DFT results

When the cesium neptunium plutonium selenide Cs2NpPu2Se6 (space group C2/m) is calculated with r2SCAN+rVV10, the saturation magnetic polarisation Js is 0.38 T. When YbUSi2O7 (space group C2) is calculated with r2SCAN+U, the saturation magnetic polarisation Js is 0.16 T and the spin polarisation P(EF) is 100 %.